Q: What does r2SCAN + Boltzmann transport with a constant mean free path give for InAgLi$_2$ (F$\bar{4}$3m) (after r2SCAN structural relaxation) (remark: this method missed its lab check)?
A: The n$_H$(295 K) from the magnitude of the mean Hall coefficient is 9.40 ×10²² cm⁻³ and the Hall mobility at 295 K normalized to a 1 nm mean free path is 0.679 cm2/V·s.

Task: estimate the r2SCAN+rVV10 result for the SiF$_4$ adsorption complex on fully NH-terminated TiN(111), the NH sitting in the following N layer positions (molecular adsorbate, areal density 1.08 nm⁻²) (remark: an idealized termination).
Answer: smallest interatomic distance between non-bonded adsorbate Si and surface H atoms 3.06 Å and largest change in d(Si–F) from the free to the adsorbed molecule 0.002 Å